Computed values

Compound & Space group & System & Theory & Specific surface energy [J m⁻²] \\
\hline
Nb5W4Mo & P4/mmm & (101) surface, 9.4 Å film & SevenNet-0 (machine-learned potential) & 3.48 \\
(110) tetragonal germanium monophosphide surface & - & 5.0 Å thin film & PET-MAD-S 1.6 (machine-learned potential) & 0.41 \\